{"formula": "monoclinic HfO2", "sg": "P21/c", "case": "Sc_Hf-Sc_Hf complex, charge -1, spin 1/2, about C1 symmetry, nucleus: Sc with 7 O at 2.06 to 2.33 Å, part of the defect, 2.17 Å from the atom with the most spin", "xc": "HSE06", "remark": "not checked against measurements; this charge is never the stable one", "⁴⁵Sc quadrupolar coupling constant CQ [MHz]": -11.3, "asymmetry of the EFG tensor": 0.13}